Within r2SCAN meta-GGA, InGa4P3Sb2 [R3m] (+1.5% equibiaxial strain in (0001)) (remark: without LO-TO splitting) is found to have a highest optical phonon frequency at Γ of 356 cm-1.
CaZnAl [Imma] was studied in SCAN+rVV10, where its cell volume per atom equals 19.9 Å^3/atom.